PET-OMat-S+D3(BJ) (machine-learned potential) gives zinc-blende ZnSe (F4̄3m, #216) (under biaxial strain of +2% in the (111) plane) a lowest ω_opt(Γ) (< 0 if imaginary) of 197.2 cm⁻¹.